DFT results

Task: estimate the DFT-r2SCAN result for Cr4GeS8 [F-43m, cubic].
Answer: formation energy from the elements -0.88 eV atom⁻¹

Q: What does r²SCAN+rVV10 give for La4Pd3GeSb8 [P-42m] (no spin)?
A: The formation energy from the elements is -0.91 eV atom⁻¹.